La4NiPd3Zn2 in Cm | DFT-r2SCAN | D(E) averaged from about 0.4 eV below to about 0.4 eV above E_F: 0.724 states/eV per atom | Voigt–Reuss–Hill shear modulus: 20.19 GPa | isotropic Young's modulus in the Voigt–Reuss–Hill (VRH) scheme: 55.75 GPa | highest Gamma-point phonon wavenumber of the calculated cell: 169.2 cm⁻¹ | excess enthalpy over a mechanical mixture of Immm La2Ni2Zn and Immm La2Pd2Zn: 3.417 meV/atom | Poisson's ratio (Voigt–Reuss–Hill average): 0.381
La5YO9 in P31m, substitutional Ca on the La site (7-fold site), substitution level 1/10 | DFT-r2SCAN | net μ_spin per cell: 1.001 μ_B | largest atomic spin magnetic moment: 0.112 μ_B
Y2CuGe6 in Amm2 | BEEF-vdW | D(E) averaged from about 0.2 eV below to about 0.2 eV above E_F: 0.224 states/eV per atom
AlB2-type TaB2 in P6/mmm, Nb substituting for Ta, 1 in 8 | WC | D(E) averaged from about 0.4 eV below to about 0.4 eV above E_F: 0.315 states/eV per atom
Ge2Si in Cmc21, (110) surface, H-passivated thin film, t = 11.8 Å | DFT-r2SCAN | calculated smallest direct gap: 1.622 eV
BaScIrO6 in P312, (11-20) surface, 10.6 Å thick film | DFT-PBEsol | net spin moment: 0.11 μ_B/atom
La2Cu2Ga in P4/mbm, (101) surface, 7.0 Å thick film | r2SCAN+D4 | D(E) averaged from about 0.2 eV below to about 0.2 eV above E_F: 0.706 states/eV per atom
CaNiSi2 in P63/mmc, (11-20) surface, 9.6 Å thick film | HISS | D(E) averaged from about 0.2 eV below to about 0.2 eV above E_F: 0.282 states/eV per atom
HfSe3 in P21/m, Si substituting for Se (site 1 of 3), 8.33% Si | rMGGAC | calculated electronic gap between occupied and empty levels: 0.000 eV
Mg2B in P-3m1 | DFT-HSE06 | D(E) averaged from about 0.2 eV below to about 0.2 eV above E_F: 0.236 states/eV per atom
CdI2-type silicon disulfide in P-3m1, isolated sheet, 3 monolayers | rVV10 | energy of cleavage: 0.39 J/m²
Rh4CuZnGa2 in P4/mmm, Ag substituting for Cu, 1 in 4 | DFT-HSE06 | D(E) averaged from about 0.4 eV below to about 0.4 eV above E_F: 0.362 states/eV per atom
RbAgF2 in R-3m, (11-20) surface, 12.3 Å thick film | PBEsol+D3 | calculated smallest direct gap: 2.633 eV
Pb3SSe2 in P-3m1, (11-20) surface, 8.5 Å film | LAK | electron affinity (EA): 3.17 eV
Y3Ni6Al2 in Im-3m, substitutional Zr on the Y site, substitution level 1/12 | DFT-PBEsol | substitution energy: 0.02 eV
NbMo3Fe8 in P3m1, substitutional Ni on the Fe site (site 4 of 4), substitution level 1/24 | DFT-r2SCAN | D(E) averaged from about 0.4 eV below to about 0.4 eV above E_F: 0.806 states/eV per atom | spin polarization near E_F: -1.35 % | net μ_spin per cell: 61.69 μ_B | largest atomic spin magnetic moment: 2.795 μ_B
La5Ag4Cu in P4/mmm, (101) surface, 14.5 Å thick film | vdW-DF-cx | D(E) averaged from about 0.2 eV below to about 0.2 eV above E_F: 1.096 states/eV per atom
V5Sb4 in I4/m, (110) surface, 6.9 Å thick film | DFT-HSE06 (remark: doubtful: it includes the strain energy of another functional's geometry) | surface formation energy: 0.48 J/m²
TiNbW4N6 in Pmm2, neutral Ti vacancy, 48-atom cell | DFT-HSE06 | D(E) averaged from about 0.4 eV below to about 0.4 eV above E_F: 0.279 states/eV per atom
RbK4CuSb2 in R-3m | DFT (LDA) (remark: doubtful: it includes the strain energy of another functional's geometry) | E_f: -0.41 eV per atom
SrMg2O3 in Immm, (100) surface, 8.3 Å thick film | DFT-PBEsol | calculated energy band gap: 1.91 eV
Fe4NiAl5 in P4/mmm | DFT-r2SCAN (remark: doubtful: it relaxed to a cell whose proportions differ from the given one's by over 8%; without LO-TO splitting) | top zone-centre optical mode: 396 cm⁻¹
Ca2SnSe4 in Pbam | HSEsol (remark: doubtful) | hole effective mass (harmonic mean over directions): 0.637 m_0
Ir2NiCu2Al3 in Cmm2, neutral Ir-on-Cu antisite, 32-atom cell | DFT-HSE06 | D(E) averaged from about 0.4 eV below to about 0.4 eV above E_F: 0.333 states/eV per atom